Formula; Symmetry; Case; Functional; Remark; Result; experiment
cubic Ni7O8; Fm-3m; transition: Néel; r2SCAN disordered spins, mean field; -; molecular-field Néel point from a spin-disorder calculation 670 K; -
cubic TaRe; Fd-3m; -; DFT-PBE; -; cell volume per atom 16.3 Å³/atom; -
(H3O)2MnF6; P321; -; r2SCAN+rVV10; -; total magnetic moment per atom 0.00 Bohr magnetons per atom; -
tetragonal CaMnPF; P4/nmm; -; DFT-r2SCAN; -; cell volume per atom 16.3 Å³/atom; -
monoclinic Pr2O3; C2/m; -; DFT-r2SCAN; 4f moments left out; total magnetic moment per atom 0.00 Bohr magnetons per atom; -
trigonal TiCl3; P-31c; -; r2SCAN+rVV10; -; "volumetric mass density 2.73 g cm⁻³; decomposition energy ΔEd (compound minus competing phases) -80 meV atom⁻¹; cohesive energy 4.20 eV atom⁻¹"; "TiCl3 (hexagonal): density = 2.64 g/cm³ (298 K); TiCl3 (phase not stated): cohesive energy = 3.93 eV per atom (heats of formation)"
monoclinic MoICl6; C2/m; -; r2SCAN+U+rVV10; -; "volumetric mass density 3.31 g cm⁻³; decomposition energy ΔEd (compound minus competing phases) 138 meV atom⁻¹"; -
monoclinic MnF3; C2/c; -; r2SCAN+rVV10; -; "current spin polarization P (maximized over direction) 0.0 %; maximum altermagnetic spin splitting 0.00 eV; avg. altermagnetic splitting ΔE_avg 0.000 eV; energy gain of the most stable altermagnetic configuration over the lowest non-altermagnetic one -74.3 meV per magnetic atom"; -
monoclinic BaMg2In2N4; C2/m; -; DFT-r2SCAN; -; total magnetic moment per atom 0.00 Bohr magnetons per atom; -
Na2RuIrO6; R3; -; r2SCAN+rVV10; -; calculated bandgap energy 0.59 eV; -
trigonal Na2FeF6; P-31m; -; r2SCAN+U; -; heat of formation -2.55 eV atom⁻¹; -
Lu2BeO4; P21/m; -; DFT-HSE06; -; calculated smallest direct gap 5.73 eV; -